DFT results

## amorphous InGaZnO4, Zn atom (bonded to 4 O; 4.00 Å from the defect) at an O vacancy (charge +2; the missing O was bonded to 1 In, 1 Ga and 2 Zn; nearest metals Zn at 1.9 Å, Ga at 2.1 Å, Zn at 2.5 Å, In at 3.0 Å and Ga at 3.1 Å)
HSE06 on r²SCAN geometries results
remark: such values missed their lab check; a learned potential made the glass
⁶⁷Zn C_Q: 13.4 MHz

## In-Ga-Zn oxide (amorphous, 3:1:1 metal atomic ratio), Zn atom (with a share of the trapped electrons; neighbours O at 1.97, 1.98 and 2.12 Å; nearest metal Ga at 2.33 Å; 3.91 Å from the defect) at interstitial H (charge -1; as a hydroxyl; nearest metals In at 2.6 Å, In at 2.6 Å, In at 3.2 Å, Ga at 3.3 Å and Zn at 3.7 Å)
HSE06 on r²SCAN geometries results
remark: such values missed their lab check; a learned potential made the glass; metals trap two of the electrons, and in HSE06 such forms are almost never as stable as charge +1; the sign means little, as η is near 1
⁶⁷Zn C_Q: 23.7 MHz
quadrupolar asymmetry: 0.92

## amorphous In-Ga-Zn oxide (In:Ga:Zn = 1:1:4), Zn atom (bonded to 4 O; 3.86 Å from the defect) at an O vacancy (charge 0; the missing O was bonded to 1 Ga and 3 Zn; nearest metals Zn at 1.5 Å, Ga at 1.6 Å, Zn at 2.2 Å, Zn at 2.6 Å and Zn at 2.8 Å)
LAK on r²SCAN geometries results
remark: such values missed their lab check; a learned potential made the glass; includes a lasting rearrangement of the glass
⁶⁷Zn C_Q: 10.9 MHz

## amorphous In-Zn oxide (In:Zn = 1:3), Zn atom (bonded to 4 O; 2.25 Å from the defect) at an O vacancy (charge +2; the missing O was bonded to 1 In and 3 Zn; nearest metals In at 2.1 Å, Zn at 2.3 Å, Zn at 2.7 Å, Zn at 3.1 Å and Zn at 3.2 Å)
HSE06 on r²SCAN geometries results
remark: such values missed their lab check; a learned potential made the glass
⁶⁷Zn C_Q: 42.1 MHz